With r2SCAN+rVV10, we obtain for a shorted FeCAP made of (001)-oriented Pca21 Hf₀.₅Zr₀.₅O₂ and W(110) electrodes (8 cation planes thick, ordered alloy, bcc W strained to fit the film, abrupt single-domain model, polarization counted from cubic fluorite, with Zr in place of all the outermost cations at its top interface, polarized away from the top interface, planes counted from the interface that the polarization points away from) (remark: not checked against measurements) an out-of-plane polar cation–anion displacement δ_z in cation plane 2 of 0.29 Å, an out-of-plane polar cation–anion displacement δ_z in cation plane 3 of 0.30 Å, an out-of-plane polar cation–anion displacement δ_z in cation plane 4 of 0.31 Å, an out-of-plane polar cation–anion displacement δ_z in cation plane 5 of 0.31 Å, an out-of-plane polar cation–anion displacement δ_z in cation plane 6 of 0.32 Å and an out-of-plane polar cation–anion displacement δ_z in cation plane 7 of 0.32 Å. Calculations on Fe on Al's site in InAl3P4 [P-43m] (an ordered alloy) with HSE06 hybrid DFT (remark: this method missed its lab check on levels) yield an emission bandwidth at 300 K for electron capture by a center of charge 0 of 0.23 eV. Calculations on a Cl atom (bonded to Ta, and to Si of the surface; one of 2 alike) of intact adsorbed TaCl5 on clean CoSi₂(111) with the surface stacking sequence Si/Co/Si (adsorption density 0.91 nm⁻²) with PBEsol ΔSCF on r2SCAN+rVV10 geometries (remark: not checked against measurements; at best metastable, as a reacted form is lower) yield a ΔE_B(Cl 2p3/2) + Φ(adsorbate-free surface), relative to the average over 5 Cl bonded to Ta in gaseous TaCl₅ of -1.77 eV. Calculations on an O vacancy with 2 N in place of 2 O beside it near the interface of amorphous HfO2 on monolayer MoS2 (z = 1.1 Å into amorphous HfO₂, with z = 0 at interface 1) with HSE06+D3(BJ) (remark: one site in one model; involves a charge at which two N have bonded as N2 or its anion; the defect moves or rebonds away from this site; this method missed its lab check) yield an isotropic N-14 hyperfine coupling constant of the atom with the largest spin density, charge state +5 of 23.5 MHz. With DFT (PBEsol), we obtain for the band of the Zn-C stretch of CH3 bonded to Zn (one mode per cell) at the reacting site after the step Zn(CH3)2(g) + H* → ZnCH3* + CH4(g) (at a surface P atom; with one H on each dimer) on In₀.₅Ga₀.₅P(001)-(2×2) surface covered by H (slab model with a cell area of 1.3 nm²) (remark: the product may have lower forms) an average length of the stretching bonds of 1.910 Å. With dielectric-dependent r2SCAN hybrid on r2SCAN geometries, we obtain for B-site In at the 90° As-core Shockley partial in cubic As1 B1 [No. 216] (Burgers vector 1/6⟨112⟩, line along ⟨110⟩, glide plane (111), core structure: glide set, with the double-period reconstruction, one defect per 13.5 Å of line) (remark: the same calculation in r2SCAN missed its lab check in Si; the core shifts or is rebuilt, so it depends on the defects' spacing; includes the potential of a charged line, which depends on the cell) a defect–dislocation binding energy (>0 attractive), Fermi level 46% up the band gap, core charge -2, bulk charge 0 of 2.17 eV. Calculations on a Cl atom (bonded to Al, and to Al of the surface; Cl-Al 2.28 Å, Cl-surface Al 2.29 Å) of intact adsorbed AlCl3 on bare a-Al₂O₃ (adsorption density 0.90 nm⁻²) with r2SCAN ΔSCF on r2SCAN+rVV10 geometries (remark: not checked against measurements; one small patch, and a learned potential made the glass; partly dissociated, with a bond stretched by over 18%; a bond of the surface opens) yield a Cl 2p3/2 XPS chemical shift referenced to the Cl atom bonded to Al in the free AlCl₃ molecule of -0.46 eV, an initial-state contribution to the Cl 2p3/2 core-level shift relative to Cl bonded to Al in gas-phase AlCl₃ of 0.58 eV and a final-state term of ΔBE(Cl 2p3/2) vs. gas-phase AlCl₃ (reference Cl bonded to Al) of -1.04 eV. Calculations on interstitial O near the interface of amorphous HfO2 on amorphous Al2O3 (3.1 Å into the amorphous HfO2 from interface 1, bonded to 2 Hf + 1 O at charge +2, bonded to 3 Hf at charge -2) with HISS (remark: one site in one model; includes a wider rearrangement of the stack; the defect moves or rebonds away from this site; not converged with the cell's size; the same calculation in HSE06 missed its lab check) yield an effective Hubbard correlation energy U of the defect at charge +1 of -0.39 eV, an effective Hubbard correlation energy U of the defect at charge 0 of 1.45 eV and an effective Hubbard correlation energy U of the defect at charge -1 of -0.89 eV. With a mean-field microkinetic model on r2SCAN+rVV10//rev-vdW-DF2 (worse than guessing on published processes), we obtain for Ru deposition on an Ru(101̄1) substrate by thermal ALD with sequential exposures to Ru(MeNC(Me)NMe)2(CO)₂ and CH₃OH (doses: 10 Pa for 2 s then 100 Pa for 10 s, with 5 s purges, Me-amd: N,N'-dimethylacetamidinate) (remark: this model missed its lab check; the precursor already loosens a ligand as it lands; the model has no sink for the precursor's carbon, so any that stays limits growth; no growth of Ru, with solid C favoured; that may be false, as this functional puts deposition too far uphill) a net Ru atom uptake per ALD cycle at 100 °C of 0.00 atoms/nm², a net Ru atom uptake per ALD cycle at 200 °C of 0.00 atoms/nm², a net Ru atom uptake per ALD cycle at 300 °C of 0.00 atoms/nm² and a net Ru atom uptake per ALD cycle at 400 °C of 0.00 atoms/nm². Calculations on a single W adatom on Ta(110) with Mo in a quarter of its top layer with DFT (PBEsol) (remark: the same calculation in r2SCAN+rVV10 missed its lab check on metal adatoms; the added element's arrangement is assumed) yield an E_b of the adatom relative to the free atom (negative = bound) of -7.476 eV. With RPBE//rev-vdW-DF2, we obtain for CH₃OH(ads) → CH₂OH(ads) + H(ads) on Me-amd-precovered (2.5 nm⁻²) Ir(111) (1.61 nm² cell, Me-amd: N,N'-dimethylacetamidinate) (remark: not checked against measurements) a ΔE_r (each adsorbed species calculated separately) of 0.50 eV. With HSE06 on r2SCAN geometries, we obtain for an In atom (bonded to 5 O; 3.30 Å from the defect) at an O vacancy holding one H (charge +1; as H on metal; the missing O was bonded to 1 In, 1 Ga and 1 Zn; nearest metals Ga at 1.7 Å, In at 2.3 Å, Zn at 2.4 Å, In at 3.3 Å and Zn at 3.3 Å) in amorphous InGaZnO_x (In/Ga/Zn molar ratio 2/1/2) (remark: such values missed their lab check, which had only other elements; a learned potential made the glass) an indium-115 quadrupolar coupling C_Q of -131 MHz. Calculations on an In atom (bonded to 5 O; 3.75 Å from the defect) at an O vacancy (charge 0; the missing O was bonded to 1 Ga and 3 Zn; nearest metals Ga at 1.6 Å, Zn at 1.7 Å, Zn at 1.8 Å, Zn at 2.7 Å and Zn at 3.0 Å) in amorphous InGaZnO_x (In/Ga/Zn molar ratio 1/3/6) with HSE06 on r2SCAN geometries (remark: such values missed their lab check, which had only other elements; a learned potential made the glass) yield an indium-115 quadrupolar coupling C_Q of 265 MHz. Calculations on the reaction Si-Si + NH3 → Si-NH2 + H-Si of one molecule with one Si-Si bond in Si-rich hydrogenated amorphous silicon nitride (a-SiN:H, 13 at.% H, Si₅₂N₅₆H₁₆ supercell) (at one 2.43 Å bond picked for a low transition state, with the attacked Si bonded to 3 N and 1 Si, and the leaving Si to 1 H, 2 N and 1 Si at angles of 106°, 110° and 117° to the bond, with the molecule beside it, before it reacts) with r2SCAN+rVV10 (remark: the glass is a bond-switching model) yield a separation between the attacked Si and the departing Si of 2.44 Å, a Si–N distance (attacked atom to the molecule's N) of 4.32 Å, an interatomic distance between the reacting molecule's N and the migrating H of 1.02 Å and an interatomic distance between the departing Si and the migrating H of 3.26 Å. Calculations on an O atom (bonded to 1 In and 2 Ga; 3.69 Å from the defect) at an O vacancy holding two H (charge +2; as one H on metal and a hydroxyl; the missing O was bonded to 3 Ga; nearest metals Ga at 1.9 Å, Ga at 1.9 Å, Ga at 3.1 Å, Ga at 3.8 Å and Ga at 3.9 Å) in indium gallium oxide (amorphous, 1 In per 5 Ga) with LAK on r2SCAN geometries (remark: such values missed their lab check; a learned potential made the glass) yield a ¹⁷O quadrupole coupling C_Q (eQV_zz/h) of 6.04 MHz. Calculations on the aqueous Hf(OH)₂F-OHf(OH)₃ + H₃PO₄ reaction (Hf–O cleavage, HfO₂ cluster model) (microsolvated by 3 extra waters, 1 mol/L etchant, metal binds the entering ligand first) with LC-ωPBE-D3(BJ)/SMD//B3LYP-D4 (remark: this method missed its lab check; the metal has fewer neighbors than in many solids, so may react far more easily than its film; the metal may hold too few waters; ωB97M-V's barriers on metals are below measured ones; forms with a further bridge, which can be much lower, were left out) yield a Gibbs free energy barrier at 25 °C (largest rise from the reactants or any preceding minimum) of 46.6 kJ/mol and a per-bond log10 TST rate (rate in s⁻¹) for 1 M etchant at T = 25 °C of 4.6. Calculations on H₂O₂ cleavage of the In-N bond in InCl₂(H₂O)-NHIn(OH)₂(H₂O), a cluster model of InN, in aqueous solution, with the O-O bond of H₂O₂ left intact (microsolvated by 3 extra waters, 1 mol/L etchant, metal binds the entering ligand first) with r2SCAN-D4/SMD//B3LYP-D4 (remark: this method missed its lab check; the change with temperature is unreliable; the metal has fewer neighbors than in many solids, so may react far more easily than its film; the metal may hold too few waters; ωB97M-V's barriers on metals are below measured ones; forms with a further bridge, which can be much lower, were left out) yield a per-bond log10 TST rate (rate in s⁻¹) for 1 M etchant at T = 80 °C of 4.1. With DFT (PBEsol), we obtain for substitutional Sb on a Si site at the tetragonal MoSi₂(110)/bcc Ta(110) coincidence interface (area per solute 1.06 nm², surface cell ratio 3:7, relative rotation 24.7°, residual Ta strain 1.4% / -3.1%) (remark: not checked against measurements; an idealized interface, with no sites tried inside the Ta) a solute binding energy at the most stable site relative to a substitutional site in bulk MoSi₂, negative if bound of -0.45 eV. Calculations on an In atom (bonded to 5 O; to 4 O without the defect; 3.74 Å from the defect) at an O vacancy (charge 0; the missing O was bonded to 4 In; nearest metals In at 1.7 Å, In at 1.9 Å, In at 2.3 Å, In at 2.4 Å and Ga at 3.5 Å) in amorphous In-Ga oxide (In:Ga = 2:1) with r2SCAN meta-GGA (remark: such values missed their lab check, which had only other elements; a learned potential made the glass; it may ionize in a larger cell) yield an indium-115 quadrupolar coupling C_Q of 165 MHz and an asymmetry parameter η of the electric field gradient tensor of 0.57. With HSE06 hybrid DFT, we obtain for Zr on Y's site in cubic Y2O3 [Ia-3] (charge 0, spin 1/2, on the Y site with 6 O at a mean 2.28 Å, about C3 symmetry, nucleus: O with 1 Zr at 2.17 Å and 3 Y at 2.26 to 2.32 Å, 2.17 Å from the atom with the most spin, mean of 3 alike) a p-orbital spin population in the atom's PAW sphere of 0.010 electrons. Calculations on the aqueous cleavage of the Ge-Si bond of Ge(OH)2-Si on an edge of a ten-atom cage cut from silicon and capped with H, as on a (100) face, with Si elsewhere (a cluster model of SiGe) by HF (1 M etchant, 3 more waters treated explicitly, associative channel) with ωB97M-V/C-PCM//B3LYP-D4 (remark: this method missed its lab check; no saddle was found, so a constrained structure stands in for it) yield a ΔG_TS2 relative to the free reactants (Ge-Si breaking, T = 25 °C) of 133.8 kJ/mol. Calculations on the reaction CH2CH(CH3)2* → H* + CH2C(CH3)2(g) (β-hydride elimination; the group's β H atom goes to a surface Ge atom that is two bonds from its site) at the two atoms of one dimer (Ge-CH2CH(CH3)2 and Ge-H) on Ge/Si(001)-2×1 with its top layer made of Ge and nothing else adsorbed (computational cell spanning 2.36 nm^2) with r2SCAN+rVV10 yield a zero-point-energy contribution to the activation barrier of -0.17 eV. With r2SCAN+rVV10 on rev-vdW-DF2 geometries, we obtain for an ordered monolayer of the silanetriol C18H40O3Si (O-H* + R-Si(OH)3 → O-Si(OH)2R* + H2O, R = octadecyl) on hydroxylated monoclinic HfO₂(1̄11) with 2.3 terminal and 2.3 bridging OH per nm² (packing density 4.58 molecules/nm², 2 per supercell) (remark: not checked against measurements; the silanes aren't cross-linked) an energy change per molecule on reaction of the gas with the uncoated surface (negative if energy is released) of -2.55 eV. Calculations on 2H-MoSe2 (P63/mmc) with Re on 4.17% of the Mo sites (6.7×10²⁰ cm⁻³) (bulk layered crystal, periodic array of neutral dopants, at the undoped r2SCAN+rVV10 lattice, no spin-orbit coupling) with r2SCAN on r2SCAN+rVV10 geometries (remark: not checked against measurements; the sampled k-points may miss some valleys) yield a Fermi energy measured from the bottom of the conduction band in the dopant-free host with as many added electrons and a uniform neutralizing background of 0.133 eV.